First-principles data

reduced-density amorphous InGaZnO4 (ρ = 5.24 g cm⁻³), Zn atom (bonded to 4 O; to 5 O without the defect; 2.47 Å from the defect) at an O vacancy (charge 0; the missing O was bonded to 2 In and 2 Zn; nearest metals In at 2.1 Å, In at 2.1 Å, Zn at 2.5 Å, Zn at 2.6 Å and Ga at 3.7 Å)
functional: HSE06 on r²SCAN geometries
remark: such values missed their lab check; a learned potential made the glass; includes a lasting rearrangement of the glass
zinc-67 quadrupolar coupling C_Q: 22.0 MHz